Within RPBE//r2SCAN+rVV10, the reaction OH(surface) + HCl(g) → Cl(surface) + H2O(g) on Ge(100)-(2×1), with one OH and one H on each dimer, and every OH on the same side of the row, after replacing 2.3 OH per nm² by Cl (1.28 nm² cell) (remark: r2SCAN+rVV10 missed its lab check on metals) is found to have a mean differential reaction energy over the range from zero to this coverage of -0.55 eV and a coverage-averaged reaction energy, 1.6 nm⁻² → this coverage of -0.47 eV.
The reaction HBr(g) → Br(surface) + 1/2 H2(g) on bare Ru(10-10) following bromine adsorption, 4.4 × 10¹⁴ cm⁻² Br added (0.92 nm² slab cell) was studied in r2SCAN+rVV10 (remark: this method missed its lab check; r2SCAN+rVV10's magnetism here may be an artefact), where its mean differential reaction energy over the range from zero to this coverage equals -2.23 eV.
The reaction O(surface) + 2 HF(g) → 2 F(surface) + H2O(g) on rearranged form of fluorinated α-Al2O3(1-102), with terminal F and bridging F, after replacing 1.6 O per nm² by 2 F each (1.22 nm² slab cell) was studied in (RPA+rSE)@PBEsol//r2SCAN+rVV10 (remark: not checked against measurements; a rebuilt layer, which a real surface needn't reach), where its mean differential reaction energy over the range from zero to this coverage equals -1.98 eV.
Within HSE06//r2SCAN+rVV10, the reaction 1/2 H2(g) → H(surface) on initially bare β-Si3N4(10-10), after adsorbing 13.6 H per nm² (1.32 nm² cell) (remark: not checked against measurements; a rebuilt layer, which a real surface needn't reach) is found to have a mean differential reaction energy over the range from zero to this coverage of -0.96 eV and a coverage-averaged reaction energy, 9.1 nm⁻² → this coverage of 0.29 eV.
The reaction S(g) → S(surface) on initially bare NiSi(010), in the setting Pnma, whose b is the shortest axis, after adsorbing 7.1 S per nm² (1.13 nm² cell) was studied in rev-vdW-DF2//r2SCAN+rVV10 (remark: not checked against measurements; a rebuilt layer, which a real surface needn't reach; the starting surface has a lower form), where its mean differential reaction energy over the range from zero to this coverage equals -4.82 eV.
Within r2SCAN+rVV10, the reaction 1/2 O2(g) → O(surface) on O/Si0.5Ge0.5(100)-p(2×2) (buckled dimers) at 0.8 O nm⁻², from the clean surface (1.23 nm² slab cell) (remark: this method missed its lab check on metals; a rebuilt layer, which a real surface needn't reach; one random arrangement of the alloy) is found to have a mean differential reaction energy over the range from zero to this coverage of -3.84 eV.
Within RPBE//r2SCAN+rVV10, the reaction HBr(g) → Br(surface) + 1/2 H2(g) on Br-covered InP(110) at a coverage of 10.9 Br atoms/nm², starting from the clean surface (1.47 nm² slab cell) (remark: r2SCAN+rVV10 missed its lab check on metals; a rebuilt layer, which a real surface needn't reach) is found to have a mean differential reaction energy over the range from zero to this coverage of -0.52 eV.
Within rev-vdW-DF2//r2SCAN+rVV10, the reaction HCl(g) → HCl(surface, split or whole) on rearranged m-ZrO2(001) slab with HCl adsorbed on the bare surface at an areal density of 5.6 nm⁻² (1.07 nm² slab cell) (remark: not checked against measurements; a rebuilt layer, which a real surface needn't reach) is found to have a mean differential reaction energy over the range from zero to this coverage of -1.49 eV and a coverage-averaged reaction energy, 2.8 nm⁻² → this coverage of -1.07 eV.
The reaction HCl(g) → HCl(surface, split or whole) on initially bare diamond(100), with symmetric dimers (2×1), after adsorbing 1.0 HCl per nm² (1.01 nm² cell) was studied in rev-vdW-DF2//r2SCAN+rVV10 (remark: r2SCAN+rVV10 missed its lab check on metals; r2SCAN+rVV10's magnetism here may be an artefact), where its mean differential reaction energy over the range from zero to this coverage equals -3.26 eV.
The reaction HF(g) → HF(surface, split or whole) on HF-covered rutile SnO2(110) (4.7 HF/nm², initially bare) (1.29 nm² slab cell) was studied in HSE06//r2SCAN+rVV10 (remark: not checked against measurements; sensitive to the slab's thickness), where its mean differential reaction energy over the range from zero to this coverage equals -1.79 eV and its coverage-averaged reaction energy, 3.1 nm⁻² → this coverage equals -1.58 eV.
The reaction H(surface) + HBr(g) → Br(surface) + H2(g) on H-capped 4H-SiC(000-1) with 6.1 H per nm² swapped for Br (one H on every top C before exchange) (0.98 nm² slab cell) was studied in HSE06//r2SCAN+rVV10 (remark: r2SCAN+rVV10 missed its lab check on metals; on the hexagonally stacked one of this polytype's two terraces), where its mean differential reaction energy over the range from zero to this coverage equals 1.12 eV and its coverage-averaged reaction energy, 3.1 nm⁻² → this coverage equals 1.43 eV.
Within r2SCAN+rVV10, the reaction 1/2 I2(g) → I(surface) on bare Pt(111) following iodine adsorption, 11.2 × 10¹⁴ cm⁻² I added (0.80 nm² slab cell) (remark: this method missed its lab check; a rebuilt layer, which a real surface needn't reach; r2SCAN+rVV10's magnetism here may be an artefact) is found to have a coverage-averaged reaction energy, 7.5 nm⁻² → this coverage of -0.34 eV.